Computed values

the gas-phase dissociative ionization e⁻ + WCl5(OEt) → WCl5⁺ + OEt + 2 e⁻ by ωB97M-V//ωB97X-D3(BJ) (remark: not checked against measurements; a structure keeps a stray imaginary mode) → reaction threshold energy from thermochemistry at 0 K 11.41 eV
gas-phase dissociative ionization e⁻ + SnMeF3 → SnMeF2⁺ + F + 2 e⁻ by r2SCAN-D4//ωB97X-D3(BJ) (remark: not checked against measurements) → reaction threshold energy from thermochemistry at 0 K 13.22 eV
electron-induced dipolar dissociation of gaseous OsO₃F into O⁻ and OsO₂F⁺ by B2GP-PLYP-D3(BJ)//ωB97X-D3(BJ) (remark: not checked against measurements) → reaction threshold energy from thermochemistry at 0 K 12.46 eV
dissociative (e,2e) reaction of gas-phase GeFI₂ leading to neutral GeFI and the I⁺ ion by PBE0-D3(BJ)//ωB97X-D3(BJ) (remark: not checked against measurements) → reaction threshold energy from thermochemistry at 0 K 11.37 eV
gas-phase dissociative electron attachment e⁻ + AlCl3(NMe3) → AlCl3⁻ + NMe3 by r2SCAN-D4//ωB97X-D3(BJ) (remark: not checked against measurements) → reaction threshold energy from thermochemistry at 0 K 0.38 eV
the gas-phase ion-pair formation e⁻ + Fe(CO)2(NO) → Fe(CO)2⁺ + NO⁻ + e⁻ by r2SCAN-D4//ωB97X-D3(BJ) (remark: not checked against measurements) → reaction threshold energy from thermochemistry at 0 K 9.34 eV
gas-phase dissociative attachment (e + NiBr(NH₂) → NH₂⁻ + NiBr) by PBE0-D3(BJ)//ωB97X-D3(BJ) (remark: not checked against measurements) → reaction threshold energy from thermochemistry at 0 K 2.53 eV
gas-phase dissociative electron attachment e⁻ + PdCpF → PdCp + F⁻ by r2SCAN-D4//ωB97X-D3(BJ) (remark: not checked against measurements; a ground state's spin is unsure; a structure keeps a stray imaginary mode) → reaction threshold energy from thermochemistry at 0 K 0.86 eV
electron-impact fragmentation of Mo(O₂CH)₃ gas into the positive ion Mo(O₂CH)₂⁺ and the negative ion O₂CH⁻ by B2GP-PLYP-D3(BJ)//ωB97X-D3(BJ) (remark: not checked against measurements) → reaction threshold energy from thermochemistry at 0 K 8.62 eV
the gas-phase dissociative ionization e⁻ + MoBr(CO) → Mo(CO)⁺ + Br + 2 e⁻ by r2SCAN-D4//ωB97X-D3(BJ) (remark: not checked against measurements) → reaction threshold energy from thermochemistry at 0 K 10.86 eV
dissociative (e,2e) reaction of gas-phase AsClBr₂ leading to neutral AsBr₂ and the Cl⁺ ion by r2SCAN-D4//ωB97X-D3(BJ) (remark: not checked against measurements) → reaction threshold energy from thermochemistry at 0 K 16.14 eV
gas-phase ion-pair formation e⁻ + LaMeCl2 → LaMeCl⁺ + Cl⁻ + e⁻ by ωB97M-V//ωB97X-D3(BJ) (remark: not checked against measurements) → reaction threshold energy from thermochemistry at 0 K 7.31 eV
gas-phase DEA reaction MoO₂Br + e⁻ → MoOBr + O⁻ by B2GP-PLYP-D3(BJ)//ωB97X-D3(BJ) (remark: not checked against measurements) → reaction threshold energy from thermochemistry at 0 K 5.13 eV
gas-phase reaction e + H₂NCH₂CH₂NH₂ → NH₂CH₂CH₂⁺ + NH₂⁻ + e (ion-pair formation, rearranged cation), parent molecule: ethylenediamine by r2SCAN-D4//ωB97X-D3(BJ) (remark: not checked against measurements) → reaction threshold energy from thermochemistry at 0 K 8.12 eV
gas-phase dissociative ionization e⁻ + SiMe(OH)3 → SiMe(OH)2 + OH⁺ + 2 e⁻ by CCSD(T)//ωB97X-D3(BJ) (remark: not checked against measurements) → reaction threshold energy from thermochemistry at 0 K 18.79 eV
gas-phase dissociative ionization e⁻ + InF3(py) → InF3⁺ + pyridine + 2 e⁻, py: pyridine by PBE0-D3(BJ)//ωB97X-D3(BJ) (remark: not checked against measurements) → reaction threshold energy from thermochemistry at 0 K 14.33 eV